Simulation summary

When a pair made of a Sn dopant on a Hf site and an O interstitial in m-HfO2 (charge 0, on the O site with 3 Hf at 2.04 to 2.14 Å, atom: Hf with 8 O at 2.07 to 2.28 Å, 2.2 Å from the defect) is calculated with r2SCAN meta-GGA, the Bader charge of Hf (ground state) is 2.66 e and the change in the Bader charge of Hf (from the perfect crystal) is 0.01 e.